Computed values

transition-state theory on HSE06-D3(BJ)//r²SCAN+rVV10 with a ωB97M-V cluster correction run on Si(111) surface with each topmost Si atom bonded to one H atom, etch step (*Si)GeH2Cl + HF(g) → *SiH + GeH2ClF(g) (HF breaking the last Ge-Si back bond), A_cell = 1.15 nm² (remark: r2SCAN+rVV10 missed its lab check on barriers) finished: base-10 logarithm of the reaction rate in s⁻¹ per unoccupied site, starting from the gaseous reactant at 1 Torr and 25 °C = -29.4, base-10 logarithm of the reaction rate in s⁻¹ per unoccupied site, starting from the gaseous reactant at 1 Torr and 250 °C = -15.5, base-10 logarithm of the reaction rate in s⁻¹ per unoccupied site, starting from the gaseous reactant at 1 Torr and 600 °C = -8.1, base-10 logarithm of the first-order rate constant in s⁻¹ for reaction of the adsorbed reactant at 25 °C = -24.2, base-10 logarithm of the first-order rate constant in s⁻¹ for reaction of the adsorbed reactant at 250 °C = -8.7
transition-state theory on RPBE//r²SCAN+rVV10 run on amorphous SiO2 with 4.1 F per nm², ligand transfer F* + BCl3 → Cl* + BFCl2, which hands Cl to a top Si atom (originally bonded to 3 O and 1 F), 1.45 nm² cell (remark: r2SCAN+rVV10 missed its lab check on barriers; one patch of a glass that a learned potential made) finished: log10 of the rate per vacant site in s⁻¹ for barrier crossing from the gas phase, 1 Torr and 150 °C = -20.2, log10 of the rate per vacant site in s⁻¹ for barrier crossing from the gas phase, 1 Torr and 250 °C = -16.2, log10 of the rate per vacant site in s⁻¹ for barrier crossing from the gas phase, 1 Torr and 350 °C = -13.4
transition-state theory on RPBE//r²SCAN+rVV10 run on Si0.5Ge0.5(100)-(2×1), with one F on each dimer atom, etch step (*Ge)2(*GeF)SiF + HF(g) → (*Ge)(*GeF)SiF2 + *GeH (HF breaking the Si-Ge back bond), at the Si that starts bonded to F at 1.59, Ge at 2.38, Ge at 2.38 and Ge at 2.46 Å, whose 2.38 Å bond breaks, 1.22 nm² cell (remark: r2SCAN+rVV10 missed its lab check on barriers; one random arrangement of the alloy) finished: base-10 logarithm of the reaction rate in s⁻¹ per unoccupied site, starting from the gaseous reactant at 1 Torr and 25 °C = -20.0, base-10 logarithm of the reaction rate in s⁻¹ per unoccupied site, starting from the gaseous reactant at 1 Torr and 250 °C = -10.2, base-10 logarithm of the reaction rate in s⁻¹ per unoccupied site, starting from the gaseous reactant at 1 Torr and 600 °C = -4.9